According to rev-vdW-DF2, adsorbed (CH3)3CNH2 on Rh(111) with preadsorbed F at 9.9 atoms/nm² (simulation cell of 1.01 nm² in the surface plane) has a shortest bond from adsorbate N to surface Rh of 2.13 Å, a longest C-C bond length within the adsorbate of 1.54 Å and a C-N bond length within the adsorbate of 1.51 Å.